Calculated properties

| Crystal | Symmetry | Functional | Remark | Bulk modulus B_0 [GPa] | lab value |
|---|---|---|---|---|---|
| LaPdGaN | P4/nmm | DFT (PBEsol) | - | 125 | - |
| Ga₂InSc₂N₅ | C2/m, #12 | PET-MAD-S 1.6 (machine-learned potential) | - | 207 | - |
| CdCaNH | P6₃mc, #186 | DFT (PBEsol) | - | 65 | - |
| InAgSTe | I2₁2₁2₁, #24 | DFT (PBEsol) | - | 50 | - |
| Ag₃CuV₆ | Amm2, #38 | DFT (PBEsol) | - | 164 | - |
| GaInCs₂Se₄ | C2, #5 | DFT (PBEsol) | - | 13 | - |
| HgCdZn₂S₃Se | Amm2, #38 | DFT (PBEsol) | - | 66 | - |
| Pb | Fm-3m | r2SCAN meta-GGA | - | 44 | bulk modulus 43 GPa (300 K) |
| AlGa₂ScN₄ | P-42m, #111 | DFT (PBEsol) | - | 177 | - |
| AuAgSn | P4/nmm | DFT (PBEsol) | - | 98 | - |
| ZnMg₇ | Fm-3m, #225 | PET-MAD-S 1.6 (machine-learned potential) | - | 40 | - |
| AlYLa₂O₆ | R-3, #148 | PET-OMAD-S (machine-learned potential) | - | 140 | - |
| Cd5SeTe4 | I-4 | PET-OMAD-S (machine-learned potential) | - | 42 | - |
| VWC₂ | Pmm2, #25 | DFT (PBEsol) | - | 346 | - |
| Cu₂Ti₃AgPt₄ | Pmmm, #47 | EAM (force field) | - | 161 | - |
| H₅NBr₂ | Imm2, #44 | vdW-DF3-opt1 | - | 15 | - |
| AlGa₂AsSb₂ | P3m1, #156 | PET-OMat-S (machine-learned potential) | - | 49 | - |
| PtNiGeO₆ | Cm, #8 | rVV10 | - | 80 | - |
| HgCa₂NP | P4/mmm, #123 | HSE06 hybrid DFT | - | 74 | - |
| Na2InAlSe3S | P1 | PET-OMAD-S (machine-learned potential) | - | 26 | - |
| SnSrS₂ | P2₁/m, #11 | DFT (PBEsol) | - | 46 | - |
| Ag₂GeTe₃ | Imm2, #44 | DFT (PBEsol) | - | 49 | - |
| AlIn₂Sc₂N₅ | R3m, #160 | DFT (PBEsol) | - | 205 | - |
| AuCs₅O₂Te | P4/mmm, #123 | SevenNet-l3i5 (machine-learned potential) | - | 16 | - |
| Sr₂BaS₃ | Immm, #71 | PET-OMat-S (machine-learned potential) | - | 45 | - |
| TiHfC₂ | P4/mmm, #123 | DFT (PBEsol) | - | 255 | - |
| AuCaAs | P6₃mc, #186 | r2SCAN meta-GGA | doubtful | 69 | - |
| Li₂Cs₂SeTe | P4mm, #99 | DFT (PBEsol) | - | 19 | - |
| In₂Al₂As₃Bi | Amm2, #38 | PET-OMAD-S (machine-learned potential) | - | 52 | - |
| CaSnSb2O8 | Cmmm | DFT (PBEsol) | doubtful: it relaxed to a cell whose proportions differ from the given one's by over 8% | 161 | - |
| Re₅V₃ | P4/mmm, #123 | PET-OMat-S (machine-learned potential) | - | 285 | - |
| Cu₂SiSe₃ | Cmc2₁, #36 | PET-OMAD-S (machine-learned potential) | - | 71 | - |